First-principles data

## α-cristobalite SiO2(101) with 4.9 single silanols per nm², etch step (*O)SiF3 + MeOH(g) → *OH + SiF3(OCH3)(g) (MeOH breaking the last Si-O back bond; once the site has reacted with 2 HF), 1.63 nm² cell
r²SCAN+rVV10 results
remark: the saddle covers only a later part of the step
Si-O distance at the transition state (a bond that the reaction forms): 1.77 Å
O-H distance at the transition state (a bond that the reaction forms): 1.17 Å
scissile O–H bond length in the transition structure: 1.27 Å
scissile Si–O bond length in the transition structure: 2.00 Å
lower bound on the magnitude of the TS imaginary frequency: 813 1/cm